{"compound": "Cu3PS4 (copper thiophosphate)", "space_group": "I-42m", "method": "MVS", "onset of strong absorption (10 per μm) [eV]": 2.095, "reflectance at 589 nm [%]": 34.39, "refractive index at 589 nm": 3.763, "extinction coefficient at 589 nm": 0.505, "refractive index at 193 nm": 2.312, "extinction coefficient at 193 nm": 1.486}
{"compound": "Ca2MgV2O8", "space_group": "R-3m", "method": "PBEsol", "onset of strong absorption (10 per μm) [eV]": 3.672, "reflectance at 589 nm [%]": 15.96, "refractive index at 589 nm": 2.330, "extinction coefficient at 589 nm": 0.000, "refractive index at 193 nm": 2.256, "extinction coefficient at 193 nm": 1.172}
{"compound": "SrO2 (strontium peroxide)", "space_group": "Pnma", "method": "r2SCAN", "onset of strong absorption (10 per μm) [eV]": 6.568, "reflectance at 589 nm [%]": 6.917, "refractive index at 589 nm": 1.714, "extinction coefficient at 589 nm": 0.000, "refractive index at 193 nm": 1.943, "extinction coefficient at 193 nm": 0.133}
{"compound": "Ca6PtO8", "space_group": "Fm-3m", "method": "MS0", "onset of strong absorption (10 per μm) [eV]": 4.185, "reflectance at 589 nm [%]": 12.12, "refractive index at 589 nm": 2.068, "extinction coefficient at 589 nm": 0.000, "refractive index at 193 nm": 1.850, "extinction coefficient at 193 nm": 1.321}
{"compound": "BaAlSiH", "space_group": "P3m1", "method": "SCAN", "onset of strong absorption (10 per μm) [eV]": 1.556, "reflectance at 589 nm [%]": 43.35, "refractive index at 589 nm": 4.577, "extinction coefficient at 589 nm": 1.101, "refractive index at 193 nm": 0.872, "extinction coefficient at 193 nm": 1.830}
{"compound": "Cs2LiAgBr3Cl", "space_group": "P4mm", "method": "r2SCAN", "onset of strong absorption (10 per μm) [eV]": 4.543, "reflectance at 589 nm [%]": 8.349, "refractive index at 589 nm": 1.813, "extinction coefficient at 589 nm": 0.000, "refractive index at 193 nm": 2.336, "extinction coefficient at 193 nm": 0.400}
{"compound": "RaNa2SiS4", "space_group": "I-42m", "method": "PBEsol", "onset of strong absorption (10 per μm) [eV]": 3.930, "reflectance at 589 nm [%]": 16.08, "refractive index at 589 nm": 2.339, "extinction coefficient at 589 nm": 0.000, "refractive index at 193 nm": 2.342, "extinction coefficient at 193 nm": 1.512}
{"compound": "SrY2F8", "space_group": "C2/m", "method": "PBEsol", "onset of strong absorption (10 per μm) [eV]": 8.311, "reflectance at 589 nm [%]": 5.668, "refractive index at 589 nm": 1.625, "extinction coefficient at 589 nm": 0.000, "refractive index at 193 nm": 1.806, "extinction coefficient at 193 nm": 0.000}
{"compound": "Cd2BiSbAs2O10", "space_group": "P1", "method": "PBEsol", "onset of strong absorption (10 per μm) [eV]": 3.550, "reflectance at 589 nm [%]": 15.95, "refractive index at 589 nm": 2.330, "extinction coefficient at 589 nm": 0.000, "refractive index at 193 nm": 1.840, "extinction coefficient at 193 nm": 1.135}
{"compound": "KOsF6 (potassium hexafluoroosmate(V))", "space_group": "R-3m", "method": "PBEsol", "onset of strong absorption (10 per μm) [eV]": 4.273, "reflectance at 589 nm [%]": 6.288, "refractive index at 589 nm": 1.669, "extinction coefficient at 589 nm": 0.000, "refractive index at 193 nm": 1.423, "extinction coefficient at 193 nm": 0.005}
{"compound": "Zr3Pd3GeSi2", "space_group": "Imm2", "method": "PBEsol", "onset of strong absorption (10 per μm) [eV]": 1.515, "reflectance at 589 nm [%]": 52.46, "refractive index at 589 nm": 5.336, "extinction coefficient at 589 nm": 2.179, "refractive index at 193 nm": 1.950, "extinction coefficient at 193 nm": 2.786}
{"compound": "CuAg3TiTe4", "space_group": "I222", "method": "r2SCAN", "onset of strong absorption (10 per μm) [eV]": 1.611, "reflectance at 589 nm [%]": 41.07, "refractive index at 589 nm": 3.518, "extinction coefficient at 589 nm": 1.863, "refractive index at 193 nm": 1.832, "extinction coefficient at 193 nm": 1.894}